Relaxed structures from a DFT study of As on Ge's site next to a vacancy of Ge in Ge (Fd-3m); at the measured lattice

They can include metastable forms, forms that only their symmetry keeps from distorting, and reference structures, such as a clean host or a free molecule. Many lattices were held, and may come from another functional. Learned potentials proposed many of the starting structures, and made any amorphous part.

A supercell with the defect (1 As and 214 Ge atoms, charge -1), relaxed in r2SCAN:
215
Lattice="-16.9712 0.0001 0 -0.0001 16.9732 0 0 0 -16.9735" pbc="T T T"
Ge -2.474 3.464 -16.568
Ge -4.7 0.985 -16.51
Ge -16.331 0.722 -16.308
Ge -10.591 0.714 -16.264
Ge -13.449 3.529 -16.272
Ge -16.296 6.344 -16.283
Ge -10.608 6.356 -16.259
Ge -13.449 9.184 -16.271
Ge -7.795 9.214 -16.258
Ge -2.134 9.198 -16.27
Ge -16.274 12.033 -16.271
Ge -10.617 12.037 -16.269
Ge -4.956 12.037 -16.261
Ge -13.449 14.869 -16.272
Ge -7.752 14.87 -16.275
Ge -2.153 14.891 -16.266
Ge -7.75 3.529 -16.23
Ge -4.989 6.409 -16.228
Ge -0.899 2.145 -15.027
Ge -6.3 2.049 -14.916
Ge -12.022 2.124 -14.86
Ge -14.877 4.941 -14.868
Ge -3.567 4.929 -14.902
Ge -12.034 7.772 -14.856
Ge -0.72 7.771 -14.864
Ge -14.86 10.608 -14.861
Ge -3.542 10.618 -14.852
Ge -12.032 13.453 -14.856
Ge -0.722 13.458 -14.871
Ge -14.89 16.287 -14.878
Ge -9.175 16.269 -14.853
Ge -3.63 16.334 -14.933
Ge -9.188 4.945 -14.847
Ge -6.39 7.821 -14.827
Ge -9.211 10.623 -14.847
Ge -6.374 13.444 -14.842
Ge -13.457 0.712 -13.456
Ge -7.759 0.723 -13.457
Ge -2.166 0.701 -13.493
Ge -16.367 3.519 -13.538
Ge -4.987 3.53 -13.465
Ge -2.142 6.344 -13.468
Ge -4.942 14.868 -13.462
Ge -10.61 3.533 -13.433
Ge -13.453 6.354 -13.444
Ge -7.791 6.372 -13.426
Ge -16.276 9.19 -13.447
Ge -10.622 9.191 -13.437
Ge -4.958 9.214 -13.421
Ge -13.445 12.027 -13.447
Ge -7.789 12.028 -13.428
Ge -2.128 12.038 -13.444
Ge -16.279 14.861 -13.447
Ge -10.61 14.866 -13.445
Ge -14.906 2.125 -12.08
Ge -3.548 2.129 -12.054
Ge -0.729 4.937 -12.051
Ge -0.727 16.287 -12.052
Ge -9.183 2.116 -12.032
Ge -12.033 4.944 -12.026
Ge -6.37 4.946 -12.026
Ge -14.861 7.773 -12.032
Ge -9.204 7.782 -12.012
Ge -3.546 7.767 -12.038
Ge -12.029 10.614 -12.026
Ge -6.37 10.623 -12.005
Ge -0.718 10.608 -12.036
Ge -14.858 13.444 -12.036
Ge -9.196 13.455 -12.02
Ge -3.546 13.452 -12.032
Ge -12.029 16.277 -12.033
Ge -6.363 16.269 -12.04
Ge -16.278 0.712 -10.624
Ge -10.604 0.714 -10.611
Ge -4.952 0.714 -10.624
Ge -13.463 3.53 -10.629
Ge -7.784 3.533 -10.605
Ge -2.137 3.527 -10.621
Ge -16.275 6.35 -10.624
Ge -10.616 6.358 -10.6
Ge -4.957 6.357 -10.606
Ge -13.442 9.19 -10.614
Ge -7.779 9.191 -10.594
Ge -2.126 9.18 -10.618
Ge -16.271 12.023 -10.622
Ge -10.606 12.026 -10.609
Ge -4.948 12.037 -10.599
Ge -13.437 14.855 -10.62
Ge -7.771 14.866 -10.606
Ge -2.128 14.865 -10.623
Ge -12.021 2.12 -9.195
Ge -6.356 2.124 -9.193
Ge -0.715 2.124 -9.201
Ge -14.86 4.94 -9.199
Ge -9.19 4.944 -9.182
Ge -3.537 4.943 -9.193
Ge -12.024 7.778 -9.192
Ge -6.36 7.772 -9.18
Ge -0.712 7.762 -9.201
Ge -14.854 10.607 -9.203
Ge -9.19 10.614 -9.186
Ge -3.54 10.599 -9.199
Ge -12.018 13.443 -9.198
Ge -0.71 13.444 -9.213
Ge -6.361 13.453 -9.183
Ge -14.849 16.273 -9.211
Ge -9.183 16.277 -9.186
Ge -3.538 16.28 -9.201
Ge -13.435 0.709 -7.78
Ge -7.759 0.712 -7.758
Ge -2.125 0.711 -7.775
Ge -16.275 3.53 -7.774
Ge -10.586 3.53 -7.752
Ge -4.945 3.529 -7.766
Ge -13.433 6.351 -7.782
Ge -7.773 6.354 -7.763
Ge -2.124 6.35 -7.769
Ge -16.263 9.181 -7.79
Ge -10.602 9.19 -7.773
Ge -4.945 9.185 -7.766
Ge -13.43 12.019 -7.785
Ge -7.769 12.028 -7.77
Ge -2.118 12.023 -7.796
Ge -16.258 14.85 -7.797
Ge -10.596 14.856 -7.778
Ge -4.944 14.869 -7.766
Ge -14.851 2.119 -6.364
Ge -12.016 4.94 -6.354
Ge -14.845 7.768 -6.37
Ge -9.184 7.773 -6.354
Ge -3.532 7.768 -6.351
Ge -12.012 10.608 -6.361
Ge -6.356 10.609 -6.355
Ge -0.702 10.607 -6.385
Ge -14.839 13.44 -6.376
Ge -9.18 13.444 -6.357
Ge -3.529 13.438 -6.369
Ge -12.005 16.273 -6.366
Ge -0.699 16.258 -6.381
Ge -9.136 2.125 -6.31
Ge -3.526 2.125 -6.345
Ge -6.349 4.941 -6.338
Ge -0.713 4.935 -6.345
Ge -6.338 16.287 -6.325
Ge -16.259 0.688 -4.956
Ge -13.425 9.18 -4.952
Ge -2.118 9.205 -4.962
Ge -16.249 12.007 -4.965
Ge -2.095 14.837 -4.954
Ge -13.418 14.851 -4.956
Ge -10.591 0.712 -4.936
Ge -4.908 0.722 -4.883
Ge -13.442 3.529 -4.94
Ge -2.127 3.527 -4.904
Ge -10.591 6.349 -4.939
Ge -4.934 6.346 -4.921
Ge -16.268 6.364 -4.947
Ge -7.769 9.19 -4.938
Ge -10.594 12.023 -4.944
Ge -4.946 12.034 -4.941
Ge -7.769 14.861 -4.936
Ge -7.678 3.518 -4.847
Ge -0.692 13.41 -3.551
Ge -0.725 2.048 -3.519
Ge -12.014 2.124 -3.528
Ge -14.87 4.935 -3.53
Ge -9.165 4.937 -3.515
Ge -3.548 4.919 -3.461
Ge -12.014 7.762 -3.531
Ge -6.353 7.772 -3.524
Ge -0.698 7.806 -3.545
Ge -14.829 10.607 -3.541
Ge -9.18 10.609 -3.525
Ge -3.533 10.61 -3.537
Ge -12.002 13.445 -3.533
Ge -6.345 13.458 -3.521
Ge -14.834 16.258 -3.545
Ge -9.162 16.287 -3.516
Ge -3.463 16.258 -3.51
Ge -6.189 2.146 -3.346
Ge -13.44 0.711 -2.119
Ge -7.721 0.702 -2.077
Ge -16.311 3.526 -2.118
Ge -10.595 3.527 -2.106
Ge -7.749 6.345 -2.101
Ge -13.446 6.35 -2.119
Ge -2.103 6.389 -2.142
Ge -16.253 9.205 -2.126
Ge -10.598 9.181 -2.117
Ge -4.947 9.198 -2.11
Ge -13.419 12.024 -2.125
Ge -7.773 12.038 -2.114
Ge -2.124 12.024 -2.12
Ge -16.261 14.836 -2.148
Ge -10.592 14.865 -2.115
Ge -4.949 14.891 -2.09
As -2.252 0.821 -1.99
Ge -4.645 3.466 -1.771
Ge -0.733 16.257 -0.779
Ge -14.871 2.125 -0.717
Ge -9.161 2.129 -0.695
Ge -12.022 4.943 -0.706
Ge -6.314 4.929 -0.68
Ge -0.785 4.917 -0.697
Ge -14.866 7.767 -0.712
Ge -9.178 7.768 -0.698
Ge -3.54 7.77 -0.704
Ge -12.017 10.599 -0.703
Ge -6.364 10.618 -0.701
Ge -0.707 10.609 -0.71
Ge -14.846 13.438 -0.715
Ge -3.534 13.446 -0.709
Ge -9.183 13.452 -0.697
Ge -12.014 16.28 -0.705
Ge -6.28 16.336 -0.614
